ωB97M(2)//PBE0-D3(BJ) predicts that the gas-phase reaction V(NtBu)I3 → V(NtBu)I2 + I (remark: far from the other functionals) has a bond dissociation energy at 298 K (as an enthalpy) of 275.2 kJ mol⁻¹.
PBE0-D3(BJ) gives the gas-phase reaction Ta(NEt)Br3 → Ta(NEt)Br2 + Br a bond dissociation energy at 298 K (as an enthalpy) of 406.2 kJ mol⁻¹ and a ΔS_rxn at 298 K and 1 bar of 149 J/(mol K).